Simulation summary

revPBE predicts that ordered Sn<sub>0.25</sub>Si<sub>0.75</sub>O<sub>2</sub> (P2/m, #10) has a directional harmonic mean hole mass ⟨1/m<sub>h</sub>*⟩⁻¹ of 1.481 m0.

DFT (LDA) predicts that a free-standing 2D crystal of Sb<sub>2</sub>Te<sub>3</sub> (uniaxially strained in-plane by +2%, normal to a shortest lattice vector) has a directional harmonic mean hole mass ⟨1/m<sub>h</sub>*⟩⁻¹ of 0.505 m0, an E(ε) − E(0) of 0.585 meV/atom and a uniaxial stress as force per unit width (positive for tension) of 0.248 N/m.

DFT (PBEsol) gives KNaTiO3 (C2/c) (-3% uniaxial strain along [010]) (remark: doubtful) a directional harmonic mean hole mass ⟨1/m<sub>h</sub>*⟩⁻¹ of 2.268 m0.

DFT (LDA) predicts that ordered Sc<sub>0.5</sub>Al<sub>0.5</sub>N (Pna2<sub>1</sub>, #33) has a directional harmonic mean hole mass ⟨1/m<sub>h</sub>*⟩⁻¹ of 0.831 m0.

mBJ gives PbPS<sub>3</sub> (P2<sub>1</sub>/c, #14) a directional harmonic mean hole mass ⟨1/m<sub>h</sub>*⟩⁻¹ of 1.015 m0.

DFT (PBE) gives Li<sub>3</sub>Te<sub>4</sub>TaO<sub>12</sub> (P1, #1) (-0.75% biaxial strain parallel to (001)) a directional harmonic mean hole mass ⟨1/m<sub>h</sub>*⟩⁻¹ of 2.696 m0, an E(ε) − E(0) of 0.334 meV/atom and a ⟨σ<sub>∥</sub>⟩ (tension positive) of -0.304 GPa.

DFT (PBE) gives ScLuAl<sub>2</sub>O<sub>6</sub> (I-42m, #121) a directional harmonic mean hole mass ⟨1/m<sub>h</sub>*⟩⁻¹ of 1.086 m0.

DFT (PBEsol) predicts that vacancy-ordered double perovskite caesium hexachloroplatinate (Fm-3m) (-0.75% equibiaxial strain in (001)) (remark: doubtful) has a directional harmonic mean hole mass ⟨1/m<sub>h</sub>*⟩⁻¹ of 3.189 m0.

DFT (PBE) gives Ca3In2N4 (C2/c) a directional harmonic mean hole mass ⟨1/m<sub>h</sub>*⟩⁻¹ of 0.396 m0.

DFT (PBEsol) gives La<sub>4</sub>Zr<sub>3</sub>O<sub>12</sub> (R-3, #148) ((0001) plane strained biaxially by +1%, remaining dimensions unchanged) a directional harmonic mean hole mass ⟨1/m<sub>h</sub>*⟩⁻¹ of 1.087 m0, an E(ε) − E(0) of 3.304 meV/atom and a ⟨σ<sub>∥</sub>⟩ (tension positive) of 4.195 GPa.

DFT (LDA) gives a sheet of Zr4S5Se3 (+1.6% biaxial strain in its plane) a directional harmonic mean hole mass ⟨1/m<sub>h</sub>*⟩⁻¹ of 0.210 m0.

DFT (PBEsol) gives high quartz (SiO<sub>2</sub>) (under uniaxial strain of +2% in the [0001] direction) (remark: doubtful) a directional harmonic mean hole mass ⟨1/m<sub>h</sub>*⟩⁻¹ of 2.292 m0.